Computed values

BaYBS4 (C2/m) by WC (remark: doubtful: it includes the strain energy of another functional's geometry) => formation energy -1.7 eV per atom
ordered MgAs0.5P3.5 (#1) by TPSS => formation energy -0.4 eV per atom